Calculated properties

At the TM level, tetragonal Sn3U (space group P4/mmm, tetragonal) shows a net magnetic moment of 0.0 μB/atom.